According to r2SCAN+rVV10, intermetallic LaMg2Bi2 (P-3m1) has a permittivity at 633 nm (ε1) of 15 and a permittivity at 633 nm (ε2) of 9.9.
At the r2SCAN level, intermetallic La7Mg3Rh2 (Cm) shows a states at the Fermi level of 0.88 per eV per atom.
According to r2SCAN, intermetallic PdIn (Cmcm) has an interband ε2 (3 eV) of 7.5 and an interband ε2 (5 eV) of 7.0.
According to r2SCAN, intermetallic Mn3FeIr4 (Pmmm) has an interband ε2 (3 eV) of 28 and an interband ε2 (5 eV) of 7.7.
According to r2SCAN + spin-orbit coupling, ordered Cs0.5Rb0.5NO3 (C2/c) has a r2SCAN gap with the coupling of 3.72 eV.
According to r2SCAN, La21V8C12Bi7 (Fm-3m) has a log moment slope with log volume of 1.21 and a hydrostatic bulk modulus of 60.9 GPa.
According to r2SCAN, intermetallic Y2Pd2Pb (P4/mbm) has a reflectance (450 nm) of 52 %, a reflectance (550 nm) of 49 %, a reflectance (633 nm) of 50 % and a reflectance (650 nm) of 50 %.
At the r2SCAN+rVV10 level, LaSb3 (C2/m) shows an electrons per atom (filled shells, La 5d) of 2.1, a band centre from the Fermi level (filled shells, La 5d) of -2.92 eV, an electrons per atom (filled shells, La 4f) of 0.2, a band centre from the Fermi level (filled shells, La 4f) of -1.51 eV, an electrons per atom (filled shells, Sb 5s) of 1.7 and a band centre from the Fermi level (filled shells, Sb 5s) of -9.42 eV.
According to r2SCAN+U, Ce4WO10 (I4/m) has a hole mass (in the ab plane) of 5.1 m_e and a hole mass (along c) of 20 m_e.
At the r2SCAN level, Pt3TeO8 (P63mc) shows a field gradient Vzz (Te) of -26.5 ×10²¹ V/m² and a field gradient's asymmetry (Te) of 0.00.
At the r2SCAN level, intermetallic Y2RuIrZn (Imm2) (remark: metallic, and in good metals electrons carry most of the heat) shows a bulk over shear modulus of 2.99, a longitudinal sound speed of 4.36 km/s, a transverse sound speed of 2.10 km/s, a mean sound speed of 2.36 km/s, a Debye temperature of 259 K and a minimum lattice thermal conductivity of 0.65 W/(m K).
According to r2SCAN+rVV10, EuIn2Se2S2 (Cccm) has a largest spin moment within a sphere of 6.87 μB.
At the r2SCAN level, β-La2WO6 (P212121) shows a calculated least direct gap of 3.76 eV and a calculated band gap with spin-orbit coupling of 3.63 eV.
At the r2SCAN+rVV10 level, yttrium copper magnesium telluride (YCuMgTe3) (P2_1/m) shows a hole mass (along b) of 0.15 m_e, a hole mass (along a) of 1.6 m_e and a hole mass (normal to the ab plane) of 2.3 m_e.
At the r2SCAN level, intermetallic Y2Pt5Cu2Zn (P4/mbm) shows an absorption of a small sphere in water (400 to 700 nm) of 16 μm²/μm³ and an absorption of a small sphere in water (700 to 1350 nm) of 4.0 μm²/μm³.
According to r2SCAN, intermetallic Mg2Ga7Al2 (P-1) has a permittivity at 633 nm (ε1) of -27 and a permittivity at 633 nm (ε2) of 37.
At the r2SCAN level, nickel ruthenium copper silicide (NiRuCuSi) (F-43m) shows an absorption of a small sphere in water (400 to 700 nm) of 17 μm²/μm³ and an absorption of a small sphere in water (700 to 1350 nm) of 5.1 μm²/μm³.
At the r2SCAN level, RuOF2 (P2_1/c) shows an energy above hull of 55 meV/atom, a cohesive energy of 4.33 eV/atom and a density of 5.00 g/cm³.
According to r2SCAN+U, Li4FeSbO6 (C2) has a distance to the next valence band of its spin of 0.01 eV.
At the r2SCAN level, intermetallic BaRhGa2 (Pmmn) shows an interband ε2 (3 eV) of 5.5 and an interband ε2 (5 eV) of 4.3.
At the HSE06 level, ruthenium iridium oxide (Ru3IrO8) (Immm) shows a calculated least direct gap of 0.25 eV.
At the r2SCAN level, Ag2PSe3 (P2_12_12_1) shows a formation energy of -0.17 eV per atom.
At the r2SCAN level, HfSn2 (Cmcm) shows a wavelength (dip in reflectance) of 600 nm and a reflectance (dip in reflectance) of 54 %.
At the r2SCAN level, intermetallic MgRhAg (P3m1) shows an absorption of a small sphere in water (400 to 700 nm) of 18 μm²/μm³ and an absorption of a small sphere in water (700 to 1350 nm) of 5.5 μm²/μm³.